Computed values

1. Ru(0001) with O adatoms occupying 25% of the hcp hollow sites in a (2×2) array, reaction MoF6 → MoF5* + F*, surface cell area 1.01 nm²: r2SCAN+rVV10 (remark: not checked against measurements; a structure isn't fully relaxed) annealed-surface reaction energy, separated reactants to adsorbed products -1.95 eV
2. step in which adsorbed CCHCHCHO and adsorbed O react to give adsorbed CCHCCHO and adsorbed OH on Mo(321): r2SCAN+rVV10//rev-vdW-DF2 (remark: not checked against measurements) energy change of the surface reaction, each species adsorbed on its own 0.40 eV
3. Si(111) with one H on each top Si atom, etch step (*Si)GeH3 → *SiH + GeH2(g) (GeH2 leaving), 1.15 nm² supercell: rev-vdW-DF2//r2SCAN+rVV10 (remark: r2SCAN+rVV10 missed its lab check on desorption) ΔE_rxn including desorption of the products 2.01 eV
4. *CH3C(CH3)OH → *CH3C(CH3)O + *H over Ir(111): r2SCAN+rVV10//rev-vdW-DF2 (remark: not checked against measurements) energy change of the surface reaction, each species adsorbed on its own -0.09 eV
5. clean (001) surface of silicon with 2×1 periodicity, reaction SbH3(g) → SbH2* + H* (dissociative adsorption; SbH2 goes to the Ge atom and H to the Si atom) at neighbouring atoms of two dimers in one row (bare Si and bare Ge), 2.36 nm² supercell: HSE06-D3(BJ)//r2SCAN+rVV10 (remark: not checked against measurements) E_rxn (product vs. separated reactants) -2.30 eV
6. non-crystalline SiO2, reaction Si-O + HBr → Si-Br + H-O of one molecule with one Si-O bond, lowest value found among bonds of this type: r2SCAN+rVV10 (remark: this method missed its lab check on reaction energies; a learned potential made the glass) reaction energy relative to the gas-phase molecule and the pristine glass (negative = exothermic) -0.32 eV
7. amorphous Si3N4 with 4.3 NH2 and 4.3 NH per nm², reaction Ru(chd)(CO)3 → RuC9H8O3(NH2)* (in which the surface's Si-N bond parts, with what it took from the surface in brackets; Ru(chd)(CO)3 = tricarbonyl(1,3-cyclohexadiene)ruthenium) at a full inhibitor layer of acetylacetone (enol) (bound by Hacac + NH2* → C5H7O2* + NH3; 3.4 per nm²), less one molecule per cell,, 1.16 nm² cell: HSE06-D3(BJ)//r2SCAN+rVV10 (remark: not checked against measurements; its edge-sharing tetrahedra may be unusually reactive; one patch of a glass that a learned potential made; the slab has a lower form) energy of the adsorbed products relative to the separated reactants 0.45 eV
8. step in which adsorbed CH3C(O)O and adsorbed O react to give adsorbed CH2C(O)O and adsorbed OH on Rh(111): RPBE//rev-vdW-DF2 (remark: not checked against measurements) energy change of the surface reaction, each species adsorbed on its own 1.10 eV
9. scission of surface-bound Ni(C2H5)Cl into surface-bound NiCl and C2H5 on Ni(111): optB88-vdW//rev-vdW-DF2 (remark: this method puts whole depositions too far uphill) energy change of the surface reaction, each species adsorbed on its own 0.36 eV
10. reaction TiCpCl3* + Si* → TiCpCl2* + SiCl* on Si-terminated C54-TiSi2(111): r2SCAN+rVV10//rev-vdW-DF2 (remark: this method puts whole depositions too far uphill; the surface itself rearranges) energy change of the surface reaction, each species adsorbed on its own -0.26 eV
11. amorphous HfO2 with 6.7 OH per 100 Å² of surface, reaction Ru(PhEt)(Et-chd) → Ru(PhEt)* + Et-chd (Ru(PhEt)(Et-chd) = (1-ethyl-1,4-cyclohexadiene)(ethylbenzene)ruthenium), surface cell area 1.19 nm²: rev-vdW-DF2//r2SCAN+rVV10 (remark: not checked against measurements; one patch of a glass that a learned potential made) energy of the adsorbed products relative to the separated reactants 0.73 eV, net reaction energy with reactants and products at infinite separation 1.44 eV, reaction energy for desorption of the gaseous product 0.70 eV
12. SiCl2* → SiCl* + Cl* on the Si-terminated (10-11) surface of hexagonal MoSi2: rev-vdW-DF2 (remark: not checked against measurements) energy change of the surface reaction, each species adsorbed on its own -0.46 eV